Calculated properties

When Na2MgSiSe4 (space group I-42m) is calculated with LDA+SOC (remark: without LO-TO splitting), the maximum zone-center phonon frequency (no LO-TO splitting) is 413 cm⁻¹.
We ran r2SCAN meta-GGA on SrZnGa4 (space group P6/mmm) and found that its formation energy is -0.26 eV atom⁻¹.
We ran HSE06 hybrid DFT on AsO2 (space group C2/c) and found that its calculated Eg^dir is 3.520 eV.
When BaMnGa2Ge (space group P4/mmm) is calculated with MACE-MPA-0 (machine-learned potential), the Hill shear modulus is 29.91 GPa, the Hill Young's modulus EH is 76.06 GPa, the elastic stiffness constant C11 is 152.4 GPa, the elastic stiffness constant C12 is 16.14 GPa, the elastic stiffness constant C13 is 7.43 GPa and the elastic stiffness constant C33 is 133.9 GPa.
We ran HSE06 hybrid DFT on SrAg2Se2 (space group I4/mmm) and found that its average volume per atom is 23.7 Å³ per atom.
When Ba3V2O8 (space group R-3m) is calculated with r2SCAN meta-GGA, the lattice parameter along the a axis is 5.790 Å, the unit-cell edge length c is 21.34 Å, the ρ is 5.160 g/cc, the average nearest-neighbor distance is 1.929 Å, the minimum first-shell distance around Ba is 2.615 Å and the longest center-to-vertex distance in the Ba coordination polyhedron is 2.953 Å. When Ba3V2O8 (R-3m) is measured, a = 5.762, c = 21.29 Å (Sr3(PO4)2 type, single crystal, X-ray diffraction) and the density is 5.14 g/cm³ (hexagonal, 298 K).
When MgZr2Rh (space group P4mm) (at 1.5 GPa) is calculated with LAK, the calculated energy gap is 0.00 eV.
We ran vdW-DF on CsKS (space group R-3m) and found that its average volume per atom is 41.3 Å³ per atom.